According to HSE, C substituting for N (site 1 of 5) in YSc2In2N5 (Imm2) (1 in 15) (remark: doubtful) has a theoretical widest DOS gap near the Fermi level EF of 0.691 eV.
At the HSEsol level, the (112̄0) CuPt-ordered InGaSb₂ surface (6.8 Å slab) shows an ionisation energy of 5.0 eV.
At the MACE-MPA-0 (machine-learned potential) level, Hf₄AlNbC₆ (C2) shows a ΔHf of -0.7 eV per atom.
At the GGA-PBE level, the (010) AuAlS₃ surface (Cc) (11.3 Å slab) (remark: doubtful: it includes the strain energy of another functional's geometry) shows a surface energy γ of 0.4 J/m².
According to PBE+D3(BJ), a 2D slab of Sn₂GeSe₆ (R3̄) (1-layer) has an energy of cleavage of 0.4 J/m².
According to GGA-PBEsol, Ni₄MnAl₃ (Im3̄m) (remark: not the ground state) has a theoretical bandgap energy of 0.0 eV.
At the GGA-PBE level, a bismuth dopant on a silicon site (Bi_Si) in HfSiN₂O (P2₁) (1 of 6 replaced) shows a substitution energy of 6.4 eV.
At the r²SCAN level, Zn substituting for In in In (I4/mmm) (1 in 27) shows a density of states within about 0.4 eV of the Fermi energy of 0.414 states/eV per atom.